Calculations on BCl3 adsorbed on a bare InAs(110) slab (0.64 intact molecules per nm²) with rev-vdW-DF2//r2SCAN+rVV10 (remark: the same calculation in r2SCAN+rVV10 missed its lab check) yield a ΔE_ads (negative means binding) of -0.96 eV. Calculations on the ClF3 adsorption complex on Si0.5Ge0.5(100)-(2x1) at an chlorine coverage of one atom per dimer atom (0.82 intact molecules per nm²) with rev-vdW-DF2//r2SCAN+rVV10 (remark: not checked against measurements; one random arrangement of the alloy; at best metastable, as a reacted form is lower in r2SCAN+rVV10) yield a ΔE_ads (negative means binding) of -0.46 eV. With RPBE-D3//r2SCAN+rVV10, we obtain for MoCl5 adsorbate on a clean wurtzite ZnO(10-10) slab (0.75 intact molecules per nm²) (remark: not checked against measurements; a bond of the surface opens) a ΔE_ads (negative means binding) of -3.38 eV. Calculations on SiH2Cl2/fluorinated hexagonal La2O3(0001), 15.0 nm⁻² F (0.83 intact molecules per nm²) with rev-vdW-DF2//r2SCAN+rVV10 (remark: not checked against measurements; one of several forms of this termination; the surface is metastable, as it has a lower form) yield a ΔE_ads (negative means binding) of -0.48 eV. Calculations on SiH2Cl2 on clean β-Si3N4(10-10) (0.76 intact molecules per nm²) with RPBE-D3//r2SCAN+rVV10 (remark: not checked against measurements; at best metastable, as a reacted form is lower in r2SCAN+rVV10) yield a ΔE_ads (negative means binding) of -0.95 eV. With RPBE//rev-vdW-DF2, we obtain for CH3CH(CH3)OH on F/Rh(111) at an F precoverage of 9.9 atoms/nm² (surface cell area 1.01 nm²) (remark: the same calculation in rev-vdW-DF2 missed its lab check on clean surfaces) a binding energy to the surface (negative if bound) of -0.23 eV and a ΔE_ads relative to the clean surface (positive = weaker adsorption) of -0.29 eV. With RPBE-D3//r2SCAN+rVV10, we obtain for Pt(MeCp)Me3 adsorbed on hydroxylated monoclinic HfO2(001), with 7.6 bridging OH per nm² (coverage 0.95 per nm², intact) (remark: not checked against measurements) a ΔE_ads (negative means binding) of -0.85 eV. Calculations on Al(C2H5)3 adsorbed on Al-terminated γ-TiAl(110) precovered with 17.5 Al per nm² (surface cell area 1.37 nm²) with rev-vdW-DF2 (remark: this method missed its lab check on clean surfaces) yield a binding energy to the surface (negative if bound) of -1.09 eV. With r2SCAN+rVV10//rev-vdW-DF2, we obtain for SiHCl3 adsorbed on Si-terminated tetragonal MoSi2(112) precovered with 2.4 (CH3)3CN per nm² (1.65 nm² cell) (remark: the same calculation in rev-vdW-DF2 missed its lab check on clean surfaces) a binding energy to the surface (negative if bound) of -0.37 eV. Calculations on SiH2Cl2 adsorbed on Si-terminated NbSi2(10-12) precovered with 3.9 N(CH3)2 per nm² (1.53 nm² cell) with RPBE//rev-vdW-DF2 (remark: the same calculation in rev-vdW-DF2 missed its lab check on clean surfaces; an adsorbed state may be short-lived; it may split as it lands) yield a binding energy to the surface (negative if bound) of 0.21 eV. With r2SCAN+rVV10 in VASP, we obtain for EtOH adsorbed on hydroxylated monoclinic ZrO2(001), with 7.5 bridging OH per nm² (0.93 intact molecules per nm²) (remark: not checked against measurements) a ΔE_ads (negative means binding) of -1.16 eV. With HSE06-D3//r2SCAN+rVV10, we obtain for ZrCp(NMe2)3 adsorbed on bare bixbyite In2O3(111) (0.56 intact molecules per nm²) (remark: not checked against measurements) a ΔE_ads (negative means binding) of -2.93 eV. With RPBE-D3//r2SCAN+rVV10, we obtain for adsorbed SiH2Cl2 on a bare α-Al2O3 (1-102) surface (0.82 intact molecules per nm²) (remark: not checked against measurements) a ΔE_ads (negative means binding) of -1.92 eV. Calculations on Zr(NEtMe)4 adsorbed on chlorinated rutile TiO2(110), with 2.6 terminal Cl and 2.6 bridging Cl per nm² (0.44 intact molecules per nm²) with r2SCAN+rVV10 (remark: not checked against measurements; the gap nearly closes, so it's sensitive to the cell and method; depends on the slab's thickness) yield a ΔE_ads (negative means binding) of -1.74 eV. Calculations on Ti(CH3CH(CH3)O)4 adsorbed on Si-terminated C54-TiSi2(111) precovered with 4.4 I per nm² (surface cell area 1.82 nm²) with optB88-vdW//rev-vdW-DF2 (remark: the same calculation in rev-vdW-DF2 missed its lab check on clean surfaces) yield a binding energy to the surface (negative if bound) of -1.05 eV. Calculations on thiophene adsorbed on Si(111), with one H on each top Si atom (0.87 intact molecules per nm²) with HSE06-D3//r2SCAN+rVV10 (remark: not checked against measurements) yield a ΔE_ads (negative means binding) of -0.42 eV.